We ran HISS on Al2Pt2La (P4/mmm) (on the lattice of LaPt2Zn2) and found that its calculated band gap is 0.00 eV. When NiTe5 (Cmmm) (at 1.5 GPa) is calculated with DFT-HSE06, the calculated band gap is 0.00 eV. We ran DFT-HSE06 on Ga5InP6 (R3) and found that its calculated band gap is 2.09 eV. When vacancy-ordered double perovskite HfCs2I6 is calculated with DFT-HSE06, the calculated band gap is 3.16 eV. When Al2Ga2N3Sb (P3m1) (at 5 GPa) is calculated with DFT-PBEsol, the calculated band gap is 0.00 eV. We ran DD-RSH-CAM on MgRb2H4 (I4/mmm) (on the lattice of Cs2MgH4) and found that its calculated band gap is 5.48 eV. When In2Mg2Ba (I4/mmm) is calculated with HSE12s, the calculated band gap is 0.00 eV. We ran DFT (LDA) on AlGaInSb3 (Cc) and found that its calculated band gap is 0.43 eV. When MoTaCN (Pmn21) is calculated with DFT-PBEsol, the calculated band gap is 0.00 eV. We ran HISS+SOC on Sn3Si6C (Cm) and found that its calculated band gap is 0.70 eV. We ran DFT-HSE06 on Al4Cd3ZnMg4 (P-43m) and found that its calculated band gap is 0.00 eV. When AuCaC2 (Amm2) is calculated with DFT-HSE06, the calculated band gap is 0.00 eV. When CuScY2 (P4mm) is calculated with DFT-HSE06, the calculated band gap is 0.00 eV. When Pd3Mo (Pmmn) is calculated with HISS, the calculated band gap is 0.00 eV. When ZrHf3C (Pm-3m) is calculated with DFT-PBEsol, the calculated band gap is 0.00 eV. When B4N2AsP (Pm) is calculated with DFT-HSE06 (remark: doubtful), the calculated band gap is 0.55 eV.